{"formula": "transition state of the gas-phase protolysis WO2Cl2 + CH3CH(CH3)OH → WO2(CH3CH(CH3)O)Cl + HCl", "case": "singlet PES", "xc": "ωB97X-D3(BJ)", "H-Cl distance (forming bond) [Å]": 1.46, "H-Cl Mayer bond order (forming bond)": 0.64}